{"compound": "monoclinic hafnium oxide", "space_group": "P21/c", "system": "Sn atom occupying a Hf lattice site paired with interstitial Li, charge 0, spin 1/2, about C1 symmetry, nucleus: O with 2 Hf at 2.03 to 2.13 Å, 1 Sn at 2.14 Å and 1 Li at 2.22 Å, 2.14 Å from the atom with the most spin", "method": "PBEsol on HSE06 geometries", "remark": "this charge is never the stable one", "a_iso(¹⁷O) [MHz]": -61.2, "anisotropic ¹⁷O hyperfine coupling constant b (A∥ = a + 2b) [MHz]": -10.0, "N↑ − N↓ in the atom's Voronoi cell [electrons]": 0.068}
{"compound": "bare tetragonal W2N(001), of the β-Mo2N type", "system": "ordered monolayer of the amine C4H11N (R-NH2 → RNH2*, R = butyl)", "method": "r2SCAN+rVV10 on rev-vdW-DF2 geometries", "remark": "not checked against measurements; the uncoated surface has a lower, rebuilt form; a small difference, which magnifies errors", "reaction energy ΔEr per molecule inserted into the monolayer (from 3.64 to 5.46 molecules/nm², negative if downhill) [eV]": -1.5}
{"compound": "sapphire (alumina)", "system": "Mg atom occupying an Al lattice site paired with a Zr atom occupying an Al lattice site, charge -1, spin 1/2, about C1 symmetry, nucleus: Al with 6 O at 1.80 to 2.00 Å, 3.27 Å from the atom with the most spin", "method": "r2SCAN on HSE06 geometries", "remark": "the isotropic part lacks core polarization", "isotropic component of the aluminum-27 hyperfine interaction [MHz]": 15.8, "b(²⁷Al) = (A∥ − A_iso)/2 [MHz]": 0.80}
{"compound": "amorphous In-Ga oxide (In:Ga = 1:2)", "system": "O atom (bonded to 3 Ga at 1.85 to 1.94 Å), defect-free, quenched sample 6", "method": "r²SCAN", "remark": "such values missed their lab check; a learned potential made the glass", "¹⁷O C_Q [MHz]": 4.31, "quadrupolar asymmetry parameter ηQ": 0.59}
{"compound": "AlClI* → AlCl* + I* over the clean Al-terminated D023-ZrAl3(110) surface", "method": "harmonic transition-state theory on r2SCAN+rVV10//rev-vdW-DF2", "remark": "the same calculation in rev-vdW-DF2 missed its lab check on barriers", "log10 of the forward rate constant in s⁻¹ at 200 °C": 11.2, "log10 of the forward rate constant in s⁻¹ at 300 °C": 11.4, "log10 of the forward rate constant in s⁻¹ at 400 °C": 11.6, "log10 of the reverse reaction rate per site in s⁻¹ at unit coverages and 300 °C": 10.7}
{"compound": "W–O bond cleavage in WO2(OH)-OWO2OH (a cluster model of WO3) by HF in aqueous solution", "system": "3 additional explicit water molecules, 1 M etchant, pathway in which the metal first binds the incoming group", "method": "DLPNO-CCSD(T)/CBS//B3LYP-D4 plus ωB97M-V/SMD solvation", "remark": "this method missed its lab check; includes the metal's uptake of water; the metal may hold too few waters; forms with a further bridge, which can be much lower, were left out", "ΔG of the reactant complex vs. separated reactants (25 °C) [kJ/mol]": -9.9, "ΔG(INT1) at 25 °C relative to separated reactants (scissile bond intact, incoming non-water ligand coordinated to the metal) [kJ/mol]": -61.3, "free energy of the hydrogen-transfer transition state TS2 with respect to the isolated reactants at 25 °C [kJ/mol]": 2.2, "ΔG of the second intermediate vs. separated reactants (bond intact, new ligand other than H2O on the metal, 25 °C) [kJ/mol]": -32.5, "free energy at 25 °C of the third activated complex (cleavage of the W-O bond) with the separated reactants taken as zero [kJ/mol]": 1.4}
{"compound": "hexagonal La2O3", "space_group": "P-3m1", "system": "interstitial Zr, in the lowest form on its migration path", "method": "HSE06", "remark": "a rival form or path lies close; not checked against measurements", "Ω_rel for q = +2 with EF at the valence-band maximum [Å³]": 13.4, "relaxation volume in charge state +2 with the Fermi level at the conduction band minimum [Å³]": 15.0}
{"compound": "CHCHCHCHCHO* → CHCHCHCHCO* + H* on Pt(111)", "method": "optB88-vdW//rev-vdW-DF2", "remark": "not checked against measurements", "surface reaction energy ΔE, each adsorbate in its own cell [eV]": -0.39}
{"compound": "MoOCl4 adsorbed on the Cl-precovered (6.5 nm⁻²), Si-terminated (112) surface of tetragonal MoSi2", "system": "periodic surface cell of 1.24 square nanometres", "method": "rev-vdW-DF2", "remark": "the surface itself rearranges; the layer rearranges into a higher form than its reference, and a lower one may exist; an adsorbed state may be short-lived; may include a further rebuilding of the surface", "q_Bader(ads) [e]": -0.73, "work function change upon adsorption, ΔΦ [eV]": 0.13, "wavenumber of the stiffest harmonic adsorbate mode [cm^-1]": 927}
{"compound": "β-gallium oxide", "space_group": "C2/m", "system": "Li atom occupying a Ga lattice site paired with a Ti atom occupying a Ga lattice site, charge +1, spin 1, on the Ga site with 4 O at a mean 1.84 Å and the Ga site with 6 O at a mean 2.00 Å, about C1 symmetry, nucleus: Ga with 4 O at 1.82 to 1.89 Å, 1.89 Å from the atom with the most spin", "method": "DD-PBE0 on HSE06 geometries", "remark": "the sign means little, as η is near 1", "⁶⁹Ga quadrupole coupling constant [MHz]": 24.3}
{"compound": "amorphous In-Ga-Zn-O (In:Ga:Zn = 4:2:3)", "system": "H on metal at an O vacancy holding one H (charge -1; with two electrons trapped on metals)", "method": "r²SCAN", "remark": "such values missed their lab check, which had only other elements; a learned potential made the glass; most sites may ionize in a larger cell; some sites include a lasting rearrangement of the glass; most sites are probably less stable than at charge +1", "magnitude of the ²H quadrupole coupling constant C_Q (e²qQ/h), mean of 3 sites bonded to 1 In and 1 Zn [MHz]": 0.065}
{"compound": "SiO2-covered Si(111)", "system": "O atom (bonded to 2 Si at 1.62 to 1.66 Å with an angle of 135°; 3.5 Å from the defect's centre; 0.5 Å into the amorphous SiO2 from the interface) at a Si dangling bond (backed by three Si, a centre of the Pb family) (charge -1; 0.7 Å into the Si from the interface) in a stack", "method": "HSE06 ΔSCF", "remark": "atoms' shifts narrowly missed their lab check; one small model of the interface", "O 1s chemical shift relative to the same atom in the absence of the defect [eV]": -0.49}